DFT results

Formula; Space group; Functional; Remark; Heat of formation [eV/atom]
ordered Mg0.5Cd0.5O; Pmmn; DFT-LDA; -; -2.1
Pb5C4Ge; Cm; HSE; -; 1.3
PbLi2GeS3Se; Cm; DFT-LDA; doubtful: it includes the strain energy of another functional's geometry; -0.9
K2Li2SeTe; P4mm; PET-MAD-S 1.6 (machine-learned potential); -; -1.3
Nb2Ta; Fd-3m; PET-OMAD-S (machine-learned potential); -; 0.2
ordered Sr3Si0.5Ge0.5O; Imm2; HSE; -; -1.4
ordered Zr0.2Ti0.8C; I4/m; DFT-LDA; doubtful: it includes the strain energy of another functional's geometry; -0.9
SrRa3S4; Cmmm; r²SCAN; -; -2.3